First-principles data

| formula | space group | functional | result |
|---|---|---|---|
| CaSbF5 | P21/c, No. 14 | DFT (r2SCAN) | conduction-band density-of-states effective mass 0.95 m₀; electron effective density of states (Nc) at 300 K 2.3e+19 per cm³; energy separation to the next conduction band 0.31 eV; mh 3.2 m₀; mdh* 5.2 m₀; VB effective density of states at 300 K 3e+20 per cm³ |
| Cs3Rh2O4 | Cmcm, No. 63 | DFT (r2SCAN) | effective mass of electrons 1.50 m₀ |
| Ag15InGa4 | P4/mmm, No. 123 | DFT (r2SCAN) | interband ε2 at 3 eV 5.2; interband ε2 at 5 eV 3.8 |
| C6H4CdNO5P | P21/c, No. 14 | r²SCAN+rVV10 | mean Bader charge on nitrogen atoms -1.32 e; mean Bader charge on hydrogen atoms 0.25 e; mean Bader charge on cadmium atoms 1.42 e; mean Bader charge on carbon atoms 0.37 e; mean Bader charge on phosphorus atoms 3.71 e; mean Bader charge on oxygen atoms -1.40 e |
| CdMnPoO6 | P-31c | DFT (r2SCAN) | m* of holes parallel to the (001) plane 4.5 m₀; c-axis hole effective mass 3.1 m₀ |
| FeAgZn2 | P4/mmm, No. 123 | DFT (r2SCAN) | spectral width of the hyperbolic regime 0.00 eV; average interband ε₂ between 800 and 2500 nm 40 |
| Al2SnOCl6 | P21/c, No. 14 | r²SCAN+rVV10 | effective mass of electrons 4.20 m₀ |
| InSn2Bi | P4/mmm, No. 123 | r²SCAN+rVV10 | mean energy of the filled tin 5p states measured from the Fermi level -3.25 eV; number of 6s electrons per bismuth atom in filled states 1.8; mean energy of the filled bismuth 6s states measured from the Fermi level -10.79 eV; number of 6p electrons per bismuth atom in filled states 3.0; mean energy of the filled bismuth 6p states measured from the Fermi level -3.04 eV |
| HoAgSe2 | I41md, No. 109 | DFT (r2SCAN) | mean Bader charge on silver atoms 0.39 e; mean Bader charge on holmium atoms 1.92 e; mean Bader charge on selenium atoms -1.16 e |
| Pb2MgReO6 | Fm-3m | hybrid DFT (HSE06) | highest Re on-site moment magnitude within atom-centered spheres 0.50 μ_B |
| Li2ZrI6 | R-3, No. 148 | r²SCAN+rVV10 | calculated SOC-corrected minimum direct gap 1.72 eV |
| Ba3H5Br | Cmcm, No. 63 | DFT (r2SCAN) | zz component of the Br electric-field-gradient tensor in its principal axis system 1.81 ×10²¹ V/m²; quadrupole asymmetry parameter for bromine 0.67; Br quadrupolar coupling constant CQ (absolute value) 13.5 MHz; highest nuclear quadrupole resonance frequency of bromine 7.22 MHz |
| SbO2F | Pnna, No. 52 | DFT (r2SCAN) | number of 5s electrons per antimony atom in filled states 0.7; occupied Sb 5s band centre relative to the VBM -7.81 eV; number of 5p electrons per antimony atom in filled states 1.0; occupied Sb 5p band centre relative to the VBM -4.29 eV; number of 2p electrons per oxygen atom in filled states 4.9; occupied O 2p band centre relative to the VBM -1.83 eV |
| YNbRh2Bi2 | Pmn21, No. 31 | DFT (r2SCAN) | shear modulus 51.0 GPa; Young's modulus (Y) 133 GPa; Poisson's ratio 0.31; ρ 9.98 g/cm³; bulk modulus B 117 GPa; universal elastic anisotropy (AU) 0.02 |
| Hf6NbIr5 | Cmmm, No. 65 | DFT (r2SCAN) | mean Bader charge on hafnium atoms 1.61 e; mean Bader charge on niobium atoms -0.30 e; mean Bader charge on iridium atoms -1.87 e |
| CeSi3N5 | P212121, No. 19 | DFT (r2SCAN) | mean Bader charge on cerium atoms 2.04 e; mean Bader charge on silicon atoms 3.19 e; mean Bader charge on nitrogen atoms -2.32 e |